Calculated properties

AuSbSe in Cm, no. 8 | r2SCAN+rVV10 (remark: metallic, and in good metals electrons carry most of the heat) | B/G 1.92 | speed of sound (longitudinal) 2.71 km s⁻¹ | shear wave velocity 1.50 km s⁻¹ | Debye sound velocity vD 1.68 km s⁻¹ | Debye temperature θD 172 K | amorphous limit of the lattice thermal conductivity 0.38 W/(m·K)
Sn2LaGe in P4/mmm, no. 123 | r²SCAN (remark: metallic, and in good metals electrons carry most of the heat) | B/G 1.98 | speed of sound (longitudinal) 3.82 km s⁻¹ | shear wave velocity 2.10 km s⁻¹ | Debye sound velocity vD 2.34 km s⁻¹ | Debye temperature θD 236 K | amorphous limit of the lattice thermal conductivity 0.51 W/(m·K)
NaLi3Ge2 in Pnma | r²SCAN (remark: metallic, and in good metals electrons carry most of the heat) | B/G 1.24 | speed of sound (longitudinal) 4.72 km s⁻¹ | shear wave velocity 2.94 km s⁻¹ | Debye sound velocity vD 3.24 km s⁻¹ | Debye temperature θD 368 K | amorphous limit of the lattice thermal conductivity 0.86 W/(m·K)
yttrium indate in P63cm, no. 185 | r²SCAN | B/G 2.46 | speed of sound (longitudinal) 6.40 km s⁻¹ | shear wave velocity 3.29 km s⁻¹ | Debye sound velocity vD 3.68 km s⁻¹ | Debye temperature θD 454 K | amorphous limit of the lattice thermal conductivity 1.2 W/(m·K)
GdCoSi3 in I4mm | r²SCAN (remark: metallic, and in good metals electrons carry most of the heat) | B/G 1.64 | speed of sound (longitudinal) 6.06 km s⁻¹ | shear wave velocity 3.52 km s⁻¹ | Debye sound velocity vD 3.90 km s⁻¹ | Debye temperature θD 465 K | amorphous limit of the lattice thermal conductivity 1.2 W/(m·K)
Ir12FeMn3 in P4/mmm, no. 123 | r²SCAN (remark: metallic, and in good metals electrons carry most of the heat) | B/G 1.78 | speed of sound (longitudinal) 5.19 km s⁻¹ | shear wave velocity 2.94 km s⁻¹ | Debye sound velocity vD 3.27 km s⁻¹ | Debye temperature θD 405 K | amorphous limit of the lattice thermal conductivity 1.1 W/(m·K)
sodium orthothiostannate in P-421c, no. 114 | r²SCAN | B/G 2.15 | speed of sound (longitudinal) 3.98 km s⁻¹ | shear wave velocity 2.13 km s⁻¹ | Debye sound velocity vD 2.38 km s⁻¹ | Debye temperature θD 247 K | amorphous limit of the lattice thermal conductivity 0.56 W/(m·K)
InAu2CuTe4 in I-42m, no. 121 | r2SCAN+rVV10 (remark: metallic, and in good metals electrons carry most of the heat) | B/G 5.33 | speed of sound (longitudinal) 3.12 km s⁻¹ | shear wave velocity 1.21 km s⁻¹ | Debye sound velocity vD 1.37 km s⁻¹ | Debye temperature θD 132 K | amorphous limit of the lattice thermal conductivity 0.32 W/(m·K)